- B2 Cr2 Ti1 (I4/mmm): r2SCAN partial DOS of Ti 3d states at E$_F$ per eV and Ti atom 0.57, partial DOS of Cr 3d states at E$_F$ per eV and Cr atom 0.50, partial DOS of B 2p states at E$_F$ per eV and B atom 0.096
- Ca4 Sn1 Tl3 (P4/mmm): r2SCAN partial DOS of Ca 3d states at E$_F$ per eV and Ca atom 0.28, partial DOS of Tl 6s states at E$_F$ per eV and Tl atom 0.054, partial DOS of Tl 6p states at E$_F$ per eV and Tl atom 0.51, partial DOS of Sn 5s states at E$_F$ per eV and Sn atom 0.051, partial DOS of Sn 5p states at E$_F$ per eV and Sn atom 0.51
- Pd7As2Te (I4/mmm): r2SCAN partial DOS of Pd 4d states at E$_F$ per eV and Pd atom 0.36, partial DOS of As 4s states at E$_F$ per eV and As atom 0.057, partial DOS of As 4p states at E$_F$ per eV and As atom 0.48, partial DOS of Te 5s states at E$_F$ per eV and Te atom 0.056, partial DOS of Te 5p states at E$_F$ per eV and Te atom 0.55
- Cl10 Li1 Nb2 O1 Po4 (P1): r²SCAN+rVV10 partial DOS of Nb 4d states at E$_F$ per eV and Nb atom 1.25, partial DOS of Po 6p states at E$_F$ per eV and Po atom 0.59, partial DOS of O 2p states at E$_F$ per eV and O atom 0.013, partial DOS of Cl 3p states at E$_F$ per eV and Cl atom 0.094